First-principles data

NbTaO5 (I4mm, #107), under an applied pressure of 4 GPa
functional: WC
computed direct band gap: 1.200 eV

Zn4CuMgO6 (P3m1, #156)
functional: PBE
V/N: 12.3 Å³ per atom

TiCuLa2S6 (Fm-3m, #225)
functional: SevenNet-0 (machine-learned potential)
ΔHf: -1.32 eV/atom

CSi9 (R3m)
functional: PBEsol
density of states within about 0.2 eV of the Fermi energy: 0.073 states/eV per atom

TiPbO3 (I4/mcm, #140), under an applied pressure of 12 GPa
functional: PBE
volumetric strain: -5.927 %

Li2TaNbO6 (R3), +3.6% shear strain between [0001] and [1-100]
functional: GLLB-SC
computed direct band gap: 6.693 eV

Hf3Sb2S3 (P-62m)
functional: PET-OMAD-S (machine-learned potential)
bulk elastic modulus: 94 GPa

Mn2P (P-62m, #189), non-spin-polarized
functional: PBE
density of states within about 0.2 eV of the Fermi energy: 1.120 states/eV per atom
energy referenced to the solution from a ferromagnetic initial guess: 145.4 meV per Mn atom

CdYRbN2 (P222, #16), -2.4% equibiaxial strain in (100)
functional: PBEsol
V/N: 23.0 Å³ per atom

MgCr4O8 (F-43m)
functional: LDA
largest local spin magnetic moment μ_spin: 2.629 μB

half-Heusler SnAuMg (F-43m, #216)
functional: PBE
bulk elastic modulus: 67 GPa

Zn5CoO6 (P3m1, #156)
functional: SevenNet-l3i5 (machine-learned potential)
lowest optical phonon frequency at Γ (imaginary shown as negative): 46.74 cm^-1